Calculated properties

monoclinic LiNaO₄Te in P2/c, #13 by r2SCAN+rVV10 → formation enthalpy -1.62 eV atom⁻¹
monoclinic GaLaO₆Y₂ in Cc, #9 by DFT-r2SCAN → formation enthalpy -3.40 eV atom⁻¹
cryolite-type F₆MnNa₃ by r2SCAN+U → density ρ 3.19 g cm⁻³, ΔE vs. competing phases -1 meV/atom
CuNiO2 in I41/amd by DFT-r2SCAN → density ρ 6.77 g cm⁻³, ΔE vs. competing phases 25 meV/atom, cohesive energy 4.50 eV atom⁻¹
trigonal Ac₃EuO₄Se₂ in P3m1, #156 by DFT-r2SCAN → volume 22.1 Å³ per atom
Sn2P2O7 in Fdd2 by DFT-r2SCAN → magnetic moment per atom 0.00 μ_B/atom
tetragonal Al₈MgMn₄ in I4/mmm, #139 by DFT-r2SCAN → volume 15.1 Å³ per atom
trigonal Co₃Na₂S₆ in P-31m, #162 by DFT-PBE → maximum on-site magnetic moment 0.17 μB, saturation magnetic polarisation Js 0.05 T, magnitude of the spin polarisation of the Fermi-level density of states 46 %, min(E_non-FM) − EFM 2 meV per magnetic atom
rhombohedral BaCl₆Zr in R-3, #148 by r2SCAN+rVV10 → volume 29.7 Å³ per atom
CsLiMnO3 in Pmma by r2SCAN+U → magnetic moment per atom 0.00 μ_B/atom
hexagonal CsPRh in P6₃/mmc, #194 by r2SCAN+rVV10 → volume 26.2 Å³ per atom
rhombohedral BiAlO3 in R3c by r2SCAN+rVV10 → modulus of elasticity in shear 79 GPa, E-modulus 200 GPa
hexagonal BBeCo in P-62m, #189 by DFT-r2SCAN → density ρ 5.81 g cm⁻³, electronic density of states at the Fermi level N(EF) 0.22 per eV per atom
tetragonal CrO₆OsSr₂ in P4/mcc, #124 by r2SCAN+U → formation enthalpy -2.45 eV atom⁻¹
trigonal HgMnO₆Te in P312, #149 by r2SCAN+U → magnetic moment per atom 0.33 μ_B/atom
trigonal KO₃SeTl in P-3, #147 by DFT-HSE06 → calculated energy band gap 3.48 eV